{"formula": "gallium mononitride (GaN)", "case": "Ag-for-Ga substitution, charge 0, spin 1, about Cs symmetry, nucleus: Ga with 4 N at 1.92 to 1.96 Å, 3.86 Å from the atom with the most spin, mean of 2 alike", "xc": "r2SCAN on HSE06 geometries", "e²qQ/h for ⁶⁹Ga [MHz]": 5.45, "integrated spin magnetization in the atom's Voronoi volume [electrons]": 0.003}